formula; space group; system; method; remark; mean electron effective mass [m_e]; experiment
CdZnSSe; P3m1; -; PBEsol; -; 0.10; -
lead zinc sulfide (PbZnS2); P3m1; -; PBE; -; 0.45; -
ordered In0.375Ga0.375Al0.25N; Cm; (100) in-plane biaxial strain of +3%; PBE; -; 0.10; -
ordered WS0.75Se1.25; P3m1; +2.25% [0001] uniaxial strain, lateral dimensions fixed; r2SCAN+D3(BJ); -; 0.41; -
ordered Ti0.5Zr0.5O2; R-3m; at 20 GPa; LAK; doubtful; 1.87; -
tungsten oxide (WO3); Pm-3m; [110] axis strained uniaxially by -3%; PBEsol; doubtful; 0.23; unstrained WO3 (P21/c): electron mass 0.9 m_e (298 K, approximate value)
gallium indium phosphide (Ga2InP3); P3m1; (0001) biaxial strain, ε∥ = -2.25%, ε⊥ = 0; GLLB-SC; -; 0.35; -
magnesium copper gallium oxide (Mg4CuGaO6); P2/m; -; PBE; -; 0.64; -
CdZn5STe5; P3m1; -; r²SCAN; -; 0.17; -
scandium gallium oxide (ScGaO3); P63/mmc; -; LDA; -; 0.39; -
BiSbS3; C2; -; r²SCAN; -; 0.60; -
ordered Sn0.25Si0.25Ge0.5O2; P2/m; +3.38% shear, axes [001] and [010]; PBE; -; 0.24; -
lithium bismuth niobium oxide (Li2BiNbO6); R3; -; PBEsol; -; 0.75; -
InGaS3; P63/mmc; -; r²SCAN; -; 0.07; -
ordered Sc0.5In0.5N; P2/m; -; PBE; -; 0.30; -
Sc2AlB3N6; P-6; in the Ga2AlB3N6 lattice; PBE+D3(BJ); -; 0.97; -
ordered In0.5Al0.5Sb; P-4m2; [100] axis strained uniaxially by -1%; PBEsol; -; 0.04; -
ordered W0.5Mo0.5O2; -; two-dimensional (2D) nanosheet; PBEsol; -; 0.41; -
scandium copper gallium oxide (ScCu2GaO4); P-3m1; -; PBEsol; -; 0.47; -
Cu2S; P43212; +1% uniaxial strain along [110], other dimensions held; r2SCAN+D3(BJ)-ATM; -; 0.29; -
ordered Hg0.5Mg0.5Se0.5Te0.5; R3m; -; PBE; doubtful: the gap is so narrow that the bands may be inverted; 0.04; -
Ga2Al2PAs3; P-4m2; -0.5% biaxial strain in the (001) plane; r²SCAN; -; 0.33; -
MgSiO3; Pbcn; -; LDA; -; 0.44; -
ordered AlP0.75As0.25; Cm; [010] axis strained uniaxially by -1.2%; GLLB-SC; -; 0.33; -
cubic Rb2SiF6; -; [001] axis strained uniaxially by +1%; PBE; -; 0.55; -
Sr2ZrHfO6; P4/mmm; at 4 GPa; PBEsol; -; 0.47; -
ordered Mg0.5Zn0.5SnO2; P4/nmm; at 4 GPa; PBE+D3(BJ); -; 0.57; -
ordered Zr0.25Ti0.75O2; C222; -; r²SCAN; -; 0.74; -
Ba2ScNbO6; P4/mmm; -3% biaxial strain in the (001) plane; optB88-vdW; doubtful; 0.43; -
Be2YN2Cl; P-6m2; -; PBE; -; 1.06; -
ordered AgCl0.6I0.4; Immm; -; GFN1-xTB (tight binding); -; 0.53; -
BiAsO4; I41/a; -2% biaxial strain in the (001) plane; AM05; -; 0.58; -